DFT results

## BaSe3 [P-421m], substitutional I impurity at the Se site, 4e site, x = 0.19, y = 0.69, z = 0.48, in the growth limit that most favours the defect
r2SCAN+rVV10 with HSE06 band edges results
formation energy at the VBM for charge state +1: 0.57 eV
formation energy at the VBM for charge state 0: 1.54 eV
formation energy at the VBM for charge state -1: 2.96 eV

## YRh2Si2 [I4/mmm], (103) surface plane, outermost layer Rh, subsurface Si
DFT (r2SCAN) results
displacement of surface rhodium atoms away from the middle of the slab: -0.22 Å

## Ba3ScBi3 [P21/c], (001) surface plane, outermost layer Ba, subsurface Bi, from the bulk band edges
r2SCAN+rVV10 results
ionization potential (IP): 3.11 eV

## Sr3Cu2Fe2O5S2 [I4/mmm], (101) surface, ending in half a plane of Sr over O, from the bulk band edges
DFT (r2SCAN) results
E_vac − E_CBM: 2.28 eV

## monoclinic ZrO2 [P21/c], pair made of a substitutional La impurity at the Zr site and a substitutional La impurity at the Zr site
hybrid DFT (HSE06) results
binding energy of the complex ((La_Zr–La_Zr)^{2-} from La_Zr^{-} + La_Zr^{-}, energy released on pairing): -0.05 eV

## PbCrO(BO3) [Pnma], (101) surface, ending in B over Pb, from the bulk band edges
r2SCAN+U results
ionization potential (IP): 5.12 eV

## Sr2RuGa [R3m]
r2SCAN+rVV10 results
magnetization M: 0.00 μB/atom

## BiMoS [C2/m]
r2SCAN+rVV10 results
density of states at the Fermi level with spin-orbit coupling: 0.27 per eV per atom